Calculated properties

| Formula | Case | Functional | Remark | Integrated IR absorption intensity per cell, polarised along the surface normal [km/mol] |
|---|---|---|---|---|
| α-cristobalite SiO2(101) with a single-silanol density of 4.9 nm⁻² | band of the Hf-O stretch of OH bonded to Hf (the lower in wavenumber of 2 such; one mode per cell) at the reacting site after the step Hf-O-H* + SiCl4 → Hf-O-SiCl3* + HCl (earlier: HfCl4 binds at O-H and loses Cl as HCl, then H2O replaces the grafted group's Cl with OH, releasing HCl (three times)), slab model with a cell area of 1.6 nm² | r²SCAN+rVV10 | not checked against measurements; the product may have lower forms | 0.7 |
| clean Si(001)-2×1 | band of the antisymmetric Si-Cl stretch of Cl bonded to Si (one mode per cell) at the reacting site after the step SiH2Cl2(g) → SiHCl2* + H* (at the two atoms of one dimer (bare Si and bare C)), 2.4 nm² cell | r²SCAN+rVV10 | not checked against measurements; this method's intensities are noisy on Si and Ge, and weak ones by twofold or more; the product may have lower forms | 0.0 |